DFT results

Crystal	Symmetry	System	lab value	Theory	Calculated band-gap energy [eV]
Mo1 Nb2 Ta8 W1	I4/mmm, no. 139	-	-	rVV10	0.00
Lu1 N1 O1 V1	P4/mmm, no. 123	-	-	r2SCAN+SOC	1.00
Cu1 N2 P1	I-42d, no. 122	[001] axis strained by -2.4%, remaining dimensions unchanged	-	DFT-PBEsol	1.68
K1 S4 Sc1 Sn1	Imma, no. 74	-	-	TM	0.43
Mg2 O7 Ta2	C2/m, no. 12	-	-	DFT-HSE06	5.44
Cd5 Mg2 Te7	R3m, no. 160	(0001) in-plane biaxial strain of +2.25%	-	DFT-r2SCAN	1.32
Zr3Ga4	Immm	+1% biaxial strain in the (001) plane, other dimensions held	-	DFT-r2SCAN	0.00
Br3 F1 H2 Sc2	P3m1, no. 156	+2.25% [11-20]/[0001] shear strain	-	HSE06+D3	4.02
Pt1 Se6 Sn2	C2/m, no. 12	-	-	r2SCAN+rVV10	0.70
Se1 Te1	P1, no. 1	uniaxial strain ε = -1% along [100]	unstrained Se0.5Te0.5 (alloy, P3121): optical gap = 0.75 eV (approximate, nominal composition, optical absorption)	GLLB-SC	1.29
LuGaO3	P63/mmc	-	-	DFT-PBEsol	2.33
CsCl-type lead(II) telluride	-	at a pressure of 3 GPa	PbTe (phase not stated) at ambient pressure: band gap = 0.32 eV (300 K, conduction band minimum at L)	BEEF-vdW	0.00
Cd2 Cs2 Cu2 S1 Se3	Cm, no. 8	[100] axis strained by +2.25%, remaining dimensions unchanged	-	M06-SX	3.01
Cu1 Ge1 In1 S4	I-4, no. 82	-	-	DFT-HSE06	2.55
Sr3AsClBr2	P4/mmm	+1% biaxial strain in the (001) plane	-	LC-ωPBE	7.12
Au8 Ta1	I4/mmm, no. 139	-	-	DFT-r2SCAN	0.00
Ga4Al2PSb5	P3m1	+1.5% uniaxial strain along [1-100]	-	vdW-DF2	0.00
C7H9NO2S	P1	-	-	HSE06+D3	5.20
Al1 Cu4 Li1	C2/m, no. 12	uniaxial strain ε = +2% along [001]	-	vdW-DF2	0.00
Mo3 V4	I4/mmm, no. 139	-	-	OFR2	0.00
keatite (silicon dioxide)	-	+3.6% [001]/[110] shear strain	unstrained SiO2 (quartz, P3121): band gap = 9.0 eV (approximate)	DD-r2SCANH	10.23
Sr3Fe2PbO9	P-3m1	-	-	DFT-r2SCAN	0.00
In2Mg2O5	P-3m1	-	-	TM	2.09
S6 Sn1 Ti1 V1	Cm, no. 8	-	-	PBEsol+DMFT	0.00